Computed values

reconstructed fluorinated h-La2O3(0001) with F, after substitution of 5.0 O nm⁻² by 2 F apiece, A = 1.20 nm² per surface cell
functional: r²SCAN+rVV10
remark: from a provisional projection
average ICOHP of intact back bonds to F and O before modification, for surface La that bonds to 1 added F: -3.11 eV
bond-averaged ICOHP after surface treatment for the surviving backbonds to F and O of a surface La atom with 1 newly attached F: -3.20 eV